When the dication [Zn(C2H3N3)(H2O)5]²⁺ in water (octahedral, singlet, ligand bound by 1 ring N, protonated at ring N; ligand, in any protonation state: 1,2,4-triazole) is calculated with B3LYP-D4/C-PCM with no outer waters, the highest harmonic vibrational frequency is 3827 cm⁻¹.

We ran B3LYP-D4/C-PCM with no outer waters on C2H6NO2⁺ in water (singlet, protonated at amine N and carboxyl O; ligand, in any protonation state: glycinate) and found that its highest harmonic vibrational frequency is 3685 cm⁻¹.

When In(C3H4N2)(H2O)5³⁺ (aq) (octahedral, singlet, ligand bound by 1 ring N, protonated at ring N; ligand, in any protonation state: pyrazole) is calculated with B3LYP-D4/C-PCM with no outer waters (remark: a structure keeps a stray imaginary mode), the highest harmonic vibrational frequency is 3792 cm⁻¹.

We ran B3LYP-D4/C-PCM with no outer waters on aqueous [In(C4H5O6)(H2O)5]²⁺ (octahedral, singlet, ligand bound by 1 carboxyl O, protonated at alcohol O ×2 and carboxyl O; ligand, in any protonation state: L-tartrate) and found that its highest harmonic vibrational frequency is 3791 cm⁻¹.

We ran B3LYP-D4/C-PCM with no outer waters on [Ni(C2H4NO2)(H2O)4]+ in water (octahedral, triplet, ligand bound by 1 O on N and 1 carbonyl O, protonated at amide N; ligand, in any protonation state: acetohydroxamate) (remark: a structure keeps a stray imaginary mode) and found that its highest harmonic vibrational frequency is 3827 cm⁻¹.

When the [PtCl2(OH)3(H2O)]⁻ anion in water (oct., spin mult. 1) is calculated with B3LYP-D4/C-PCM with no outer waters, the highest harmonic vibrational frequency is 3758 cm⁻¹.

We ran B3LYP-D4/C-PCM with no outer waters on [Ce(H3SiO4)(OH)(H2O)6]+ in water (square antiprismatic, doublet, ligand bound by 1 O, protonated at O ×3; ligand, in any protonation state: silicate) and found that its highest harmonic vibrational frequency is 3842 cm⁻¹.

We ran B3LYP-D4/C-PCM with no outer waters on aqueous [MnF6]³⁻ (octahedral, quintet) and found that its highest harmonic vibrational frequency is 485 cm⁻¹.

When aqueous [RuF6(H2O)] (pentagonal bipyramidal, triplet) is calculated with B3LYP-D4/C-PCM with no outer waters, the highest harmonic vibrational frequency is 3682 cm⁻¹.

When the [AsO(OH)2]⁻ anion in water (singlet, trigonal-pyramidal structure) is calculated with B3LYP-D4/C-PCM with no outer waters, the highest harmonic vibrational frequency is 3732 cm⁻¹.

When [Cu(C4H5O6)(H2O)5]+ in water (octahedral, doublet, ligand bound by 1 carboxyl O, protonated at alcohol O ×2 and carboxyl O; ligand, in any protonation state: L-tartrate) is calculated with B3LYP-D4/C-PCM with no outer waters, the highest harmonic vibrational frequency is 3841 cm⁻¹.

When the Hf(HPO4)(OH)4(H2O)²⁻ ion in water solution (octahedral, singlet, ligand bound by 1 phosphoryl O, protonated at phosphoryl O; ligand, in any protonation state: phosphate) is calculated with B3LYP-D4/C-PCM with no outer waters, the highest harmonic vibrational frequency is 3845 cm⁻¹.

We ran B3LYP-D4/C-PCM with no outer waters on the CdCl4²⁻ ion in water solution (tetrahedral, spin multiplicity 1) and found that its highest harmonic vibrational frequency is 234 cm⁻¹.

When [YCl2(OH)(H2O)4] (solvent: water) (seven-coordinate pentagonal bipyramid, singlet spin state) is calculated with B3LYP-D4/C-PCM with no outer waters, the highest harmonic vibrational frequency is 3903 cm⁻¹.

When [InCl(OH)(H2O)4]+ in water (oct., spin mult. 1) is calculated with B3LYP-D4/C-PCM with no outer waters, the highest harmonic vibrational frequency is 3806 cm⁻¹.

When Ce(NH2OH)(H2O)7³⁺ (aq) (dodecahedral, doublet, ligand bound by 1 O on N, protonated at amine N; ligand, in any protonation state: hydroxylamine) is calculated with B3LYP-D4/C-PCM with no outer waters, the highest harmonic vibrational frequency is 3839 cm⁻¹.